First-principles data

At the r²SCAN+rVV10 level, LiTlRuBr6 (P312) shows a Ru–Br nearest-neighbor distance of 2.49 angstrom, a Li–Br nearest-neighbor distance of 2.66 angstrom and a Tl–Br nearest-neighbor distance of 3.17 angstrom.
According to r2SCAN, Sn-119 Moessbauer spectrometry of Sn2Nb2O7 (#12) has a chemical isomer shift of tin relative to SnO2 or CaSnO3 of 3.54 mm/s, a nuclear quadrupole splitting of Sn of 1.70 mm/s, a Sn-site Vzz of -20.4 ×10²¹ V/m² and an EFG asymmetry (Sn) of 0.18.
According to r²SCAN+rVV10, BiGaSe (P3m1) has a stiffness coefficient c11 of 93.1 GPa, a stiffness coefficient c12 of 37.1 GPa, a stiffness coefficient c13 of 3.8 GPa, a stiffness coefficient c33 of 43.8 GPa, a stiffness coefficient c44 of 4.5 GPa and a stiffness coefficient c14 of 0.2 GPa.
At the r2SCAN level, Sr2CeCu2S5 (C2/m) shows a centre of gravity of the occupied S 3p states with respect to the top of the valence band of -2.93 eV.
At the r²SCAN+rVV10 level, Ag2PTeSe4 (#1) shows a bare conduction-electron plasma energy Ep of 1.94 eV, an unscreened plasma energy (minimum over polarisation directions) of 0.39 eV, a lowest plasmon frequency of 16.76 eV, an interband absorption edge of 0.51 eV, a fraction of incident sunlight absorbed by an opaque specimen of 62 % and a VLT (10 nm film) of 39 %.
At the r2SCAN level, Sc2ZrRh3 (#65) shows an interband imaginary permittivity ε″ at 3 eV of 8.0 and an interband imaginary permittivity ε″ at 5 eV of 13.
According to r²SCAN+rVV10, C26H29HgNO3 (#1) has an electron effective mass at 6° from the a axis of 1.1 m_e, an electron effective mass at 9° from [01−1] of 2.5 m_e and an electron effective mass at 9° from [011] of 6.5 m_e.
According to r2SCAN, LaRu2Al3 (Cmcm) has a volume-specific absorption cross-section σ_abs/V of a small sphere in H₂O (400–700 nm) of 23 μm²/μm³ and a volume-specific absorption cross-section σ_abs/V of a small sphere in H₂O (700–1350 nm) of 5.9 μm²/μm³.
At the r²SCAN+rVV10 level, Sn-119 Moessbauer spectrometry of ordered AgSn0.5Ge0.5Se2 (#31) shows a chemical isomer shift of tin relative to SnO2 or CaSnO3 of 3.34 mm/s, a nuclear quadrupole splitting of Sn of 0.81 mm/s, a Sn-site Vzz of -9.77 ×10²¹ V/m² and an EFG asymmetry (Sn) of 0.12.
At the r2SCAN level, 1T-lithium vanadium disulfide shows a fraction of incident sunlight absorbed by an opaque specimen of 72 %, a VLT (10 nm film) of 64 % and a mean imaginary dielectric constant ε₂ due to interband transitions at wavelengths of 800 to 2500 nm of 8.4.
According to r2SCAN, La2CuAg (#26) has a D(EF) of 0.54 per eV per atom.
According to r2SCAN, Mg2RhIn (P63/mmc) (remark: metallic, and in good metals electrons carry most of the heat) has a B/G of 3.30, a longitudinal sound velocity vL of 4.52 km/s, a transverse wave speed cT of 2.10 km/s, an average elastic wave velocity vm of 2.37 km/s, a TD of 263 K and a theoretical minimum κL of 0.68 W m⁻¹ K⁻¹.
According to r²SCAN+rVV10, Y3BiP2 (P-3m1) has a CIE L* of 69, a redness (a*) of 1, a yellowness (b*) of 5 and a CIELAB chroma C* of 5.
According to r²SCAN+U, V4(P4O13)(PO4)(P2O7) (P-1) has a stiffness coefficient c11 of 159 GPa, a stiffness coefficient c12 of 71.2 GPa, a stiffness coefficient c13 of 53.8 GPa, a stiffness coefficient c22 of 146 GPa, a stiffness coefficient c23 of 62.1 GPa and a stiffness coefficient c33 of 180 GPa.
At the r2SCAN level, La2Cu (#139) shows a CIE L* of 83, a redness (a*) of 0.00, a yellowness (b*) of 4 and a CIELAB chroma C* of 4.
At the r²SCAN+rVV10 level, Sb-121 Moessbauer spectrometry of Na2YbCdSb2 (#26) shows an average isomer shift relative to InSb of 1.06 mm/s.
According to r2SCAN, VMnCoGa (#215) has a bulk modulus B of 96 GPa.
At the r²SCAN+rVV10 level, Cs2CuCmCl6 (#225) shows a heat of formation of -2.13 eV atom⁻¹.
According to r2SCAN, TlIF6 (#166) has an energy above the ground-state hull of 61 meV per atom, a cohesive energy Ec of 2.79 eV atom⁻¹, a D_calc of 5.23 g/cm3 and a spin-orbit-corrected formation energy per atom of -1.671 eV atom⁻¹.
At the r2SCAN level, ordered Ta2In0.5Ga0.5C (#187) (remark: metallic, and in good metals electrons carry most of the heat) shows a κel at 300 K from the Wiedemann–Franz relation of 32 W m⁻¹ K⁻¹, a B/G of 1.73, a longitudinal sound velocity vL of 5.20 km/s, a transverse wave speed cT of 2.97 km/s, an average elastic wave velocity vm of 3.30 km/s, a TD of 400 K and a theoretical minimum κL of 1.0 W m⁻¹ K⁻¹.
According to r²SCAN+rVV10, Bi6MnSe10 (#166) has a stiffness coefficient c11 of 86.1 GPa, a stiffness coefficient c12 of 28.3 GPa, a stiffness coefficient c13 of 20.7 GPa, a stiffness coefficient c33 of 39.0 GPa, a stiffness coefficient c44 of 18.7 GPa and a stiffness coefficient c14 of -8.0 GPa.
According to r2SCAN, Ba2AuSi2 (#12) has a worst-axis ρ0λ of 101 ×10⁻¹⁶ Ω m².
At the r²SCAN+U shifted to the HSE06 gap level, LiMoO2 (#12) shows an optical absorption edge at 1 μm⁻¹ (direct transitions only) of 3.00 eV, a theoretical offset of the absorption onset above the band gap of 0.08 eV, an optical absorption edge at 10 μm⁻¹ (direct transitions only) of 3.32 eV, an α_direct at λ = 589 nm of 0.00 per μm and a maximum theoretical PV efficiency for a 0.5-micrometer-thick absorber (direct absorption only) of 4.4 %.
At the r2SCAN level, HfNbC2 (#123) shows a shear modulus G of 209 GPa, a Young's modulus E of 501 GPa, a Poisson coefficient of 0.20, a D_calc of 10.4 g/cm3, a K of 279 GPa and a Ranganathan–Ostoja-Starzewski anisotropy index of 0.06.
According to r²SCAN+rVV10, TlRe3Se4Cl2 (#2) has a m* of holes at 9° from the normal to (100) of 1.5 m_e, a hole effective mass at 9° from the b axis of 11 m_e and an effective mass of holes at 7° to the ab-plane normal of 18 m_e.
At the r²SCAN+U level, TlGaUBr6 (#163) shows a magnetic moment per atom of 0.22 Bohr magnetons per atom.
According to r²SCAN+rVV10, CsNpTe2 (#166) has a heat of formation of -1.45 eV atom⁻¹.
According to HSE06, KCo5S8 (#12) has a theoretical min. direct gap of 1.61 eV and a theoretical SOC-corrected band gap of 1.28 eV.
At the r²SCAN+U shifted to the HSE06 gap level, Fe2GaO4 (#15) shows an index of refraction for b-polarized light (589 nm) of 2.03, a refractive index (589 nm, nearly ⊥ ab plane) of 2.03 and a n (λ = 589 nm, E at 4° to a) of 2.29.
At the r2SCAN level, Y3Cu4Ge2Si2 (Immm) shows a stiffness coefficient c44 of 66.8 GPa, a stiffness coefficient c55 of 77.3 GPa and a stiffness coefficient c66 of 91.4 GPa.
According to r2SCAN, GdRu2SiP (I4mm) has a Gd 5d projected DOS at the Fermi level (states/eV per Gd atom) of 0.41, a Gd 4f projected DOS at the Fermi level (states/eV per Gd atom) of 0.041, a Ru 4d projected DOS at the Fermi level (states/eV per Ru atom) of 0.35, a Si 3p projected DOS at the Fermi level (states/eV per Si atom) of 0.11 and a P 3p projected DOS at the Fermi level (states/eV per P atom) of 0.11.
According to r²SCAN+U, MgFeSi2O6 (#15) has an AFM–PM transition temperature TN of 13 K, a T_MFA of 30 K, a ΘCW of 24 K, a spin-wave bandwidth of 7.4 meV, a largest spin-wave velocity of 0.51 km/s and a slowest magnon speed of 0.29 km/s.